DFT results

clean monoclinic HfO2(001) slab, F atom (bonded to Xe, and to Hf of the surface) of intact adsorbed XeF2, coverage = 0.95/nm2 by r²SCAN ΔSCF on r²SCAN+rVV10 geometries (remark: not checked against measurements; the surface is metastable, as it has a lower form; at best metastable, as a reacted form is lower; less sure, as electrons probably drifted into a level that the hole pulls down) => core-level F 1s binding-energy shift (relative to F bonded to Xe in gaseous XeF2) -0.24 eV, final-state (screening) part of the F 1s shift (relative to F bonded to Xe in gaseous XeF2) -1.68 eV
clean (0001) surface of hexagonal La2O3, F atom (bonded to 3 La of the surface; F-surface La 2.45 to 2.60 Å; one of 2 alike) of reacted NF3 (split into NO (with O from the slab, on La and O) and 3 × F (on La)), coverage = 0.83/nm2 by HSE06 ΔSCF on r²SCAN+rVV10 geometries (remark: not checked against measurements; other products may be lower; a little less sure, as it converged slowly) => core-level F 1s binding-energy shift (relative to F bonded to N in gaseous NF3) -6.82 eV
hydroxylated bixbyite In2O3(111), with 3.4 bridging OH per nm², F atom (in F5W; bonded to W; F-W 1.89 Å) of the adsorbed product of the step O-H* + WF6 → O-WF5* + HF, coverage 0.56 per nm² by HSE06 ΔSCF on r²SCAN+rVV10 geometries (remark: not checked against measurements; the product may have lower forms; less sure, as electrons probably drifted into a level that the hole pulls down) => core-level F 1s binding-energy shift (relative to F bonded to W in gaseous WF6) -3.78 eV
adsorbate-free Co(0001), F atom (in F4W; bonded to W; one of 2 alike) of the adsorbed product of the step WF5* → WF4* + F* (earlier: WF6 dissociates at its bond to F), coverage = 1.19/nm2 by RPBE ΔSCF on r²SCAN+rVV10 geometries (remark: not checked against measurements; the product may have lower forms) => core-level F 1s binding-energy shift (relative to F bonded to W in gaseous WF6, after adding the adsorbate-free surface's work function) -3.74 eV
bare w-ZnO(10-10), F atom (bonded to 3 Zn of the surface) of the adsorbed product of the step WF5* → WF4* + F* (earlier: WF6 dissociates at its bond to F), coverage = 0.75/nm2 by HSE06 ΔSCF on r²SCAN+rVV10 geometries (remark: not checked against measurements; the product may have lower forms) => core-level F 1s binding-energy shift (relative to F bonded to W in gaseous WF6) -3.33 eV
amorphous Al2O3 with 7.2 OH groups/nm², F atom (in a molecule with no bond to the surface; bonded to C; F-C 1.35 Å; one of 2 alike) of intact adsorbed hexafluorobutadiene, coverage = 0.90/nm2 by HSE06 ΔSCF on r²SCAN+rVV10 geometries (remark: not checked against measurements; one small patch, and a learned potential made the glass; the surface is metastable, as it has a lower form) => core-level F 1s binding-energy shift (relative to F bonded to C in gaseous C4F6, F-C 1.35 Å) -1.25 eV
bare Ge(100) slab with p(2×2) dimer buckling, F atom (bonded to C; F-C 1.37 Å; one of 4 alike) of intact adsorbed hexafluorobutadiene, coverage = 0.78/nm2 by HSE06 ΔSCF on r²SCAN+rVV10 geometries (remark: not checked against measurements) => core-level F 1s binding-energy shift (relative to F bonded to C in gaseous C4F6, F-C 1.31 Å) -3.76 eV
HfZrO4 [Pc], Al on Hf's site next to F on O's site, polar orthorhombic phase, Hf and Zr in alternate (001) planes, charge -2, on the O site with 2 Hf at 2.04 to 2.13 Å and 1 Zr at 2.17 Å, atom: F with 1 Al at 1.92 Å, 1 Hf at 2.37 Å and 1 Zr at 2.63 Å, part of the defect by HSE06 ΔSCF on r²SCAN geometries (remark: such values missed their lab check, which had only other elements) => core-level F 1s binding-energy shift (relative to F on O's site at charge +1) -1.29 eV
zircon-type ZrSiO4, missing Si atom paired with F replacing O, charge -3, atom: F with 2 Zr at 2.04 to 2.23 Å and 2 O at 2.41 to 2.59 Å, part of the defect by HSE06 ΔSCF on r²SCAN geometries (remark: such values missed their lab check, which had only other elements) => core-level F 1s binding-energy shift (relative to F on O's site at charge +1) -4.43 eV
beta-Ga2O3 [C2/m], F on O's site next to Mg on Ga's site, charge 0, on the O site with 3 Ga at 1.84 to 1.94 Å and the Ga site with 6 O at 1.94 to 2.07 Å, atom: F with 2 Ga at 1.91 to 2.17 Å and 1 Mg at 2.11 Å, part of the defect by PBEsol ΔSCF on r²SCAN geometries (remark: such values missed their lab check, which had only other elements) => core-level F 1s binding-energy shift (relative to F on O's site at charge +1) -0.25 eV
clean RuAl(110) slab, F atom (bonded to C; one of 6 alike) of intact adsorbed hexafluorobutadiene, coverage = 1.00/nm2 by RPBE ΔSCF on r²SCAN+rVV10 geometries (remark: not checked against measurements; at best metastable, as a reacted form is lower) => core-level F 1s binding-energy shift (relative to F bonded to C in gaseous C4F6, a mean over 6 such atoms, after adding the adsorbate-free surface's work function) -3.72 eV
clean monoclinic ZrO2(-111) slab, F atom (bonded to Zr of the surface) of reacted ClF3 (split into ClF (on O and Zr) and 2 × F (on Zr)), coverage = 0.75/nm2 by PBEsol ΔSCF on r²SCAN+rVV10 geometries (remark: not checked against measurements; other products may be lower) => core-level F 1s binding-energy shift (relative to F bonded to Cl in gaseous ClF3, a mean over 3 such atoms) -4.42 eV
F-covered Si(100)-p(2×1) with all dimers doubly occupied (one F per dimer Si), F atom (in CF2; bonded to C; one of 2 alike) of reacted CF2 (inserted into a surface Si-Si bond), coverage = 0.85/nm2 by HSE06 ΔSCF on r²SCAN+rVV10 geometries (remark: not checked against measurements; other products may be lower) => core-level F 1s binding-energy shift (relative to F bonded to C in gaseous CF2) -3.32 eV
bare InP(110), F atom (in F3S, which has no bond to the surface; bonded to S; F-S 1.58 Å; one of 2 alike) of reacted SF6 (split into F3S (with no bond to the surface), 2 × F (on In) and F (on P)), coverage 0.68 per nm² by r²SCAN ΔSCF on r²SCAN+rVV10 geometries (remark: not checked against measurements; other products may be lower; less sure, as electrons probably drifted into a level that the hole pulls down) => core-level F 1s binding-energy shift (relative to F bonded to S in gaseous SF6) -2.04 eV, final-state (screening) part of the F 1s shift (relative to F bonded to S in gaseous SF6) -2.29 eV
hydroxylated α-cristobalite SiO2(101) (single silanols, 4.9 OH/nm²), F atom (in ClF2; bonded to Cl; F-Cl 1.64 Å) of reacted ClF3 (split into ClF2HO (with OH from the slab, with no bond to the surface) and F (on Si)), coverage = 0.61/nm2 by PBEsol ΔSCF on r²SCAN+rVV10 geometries (remark: not checked against measurements; other products may be lower; less sure, as electrons probably drifted into a level that the hole pulls down) => core-level F 1s binding-energy shift (relative to F bonded to Cl in gaseous ClF3, a mean over 3 such atoms) -0.95 eV
clean anatase TiO2(101) surface, F atom (bonded to Mo, and to Ti of the surface; one of 2 alike) of intact adsorbed MoF6, coverage = 0.86/nm2 by PBEsol ΔSCF on r²SCAN+rVV10 geometries (remark: not checked against measurements; at best metastable, as a reacted form is lower) => core-level F 1s binding-energy shift (relative to F bonded to Mo in gaseous MoF6) -2.52 eV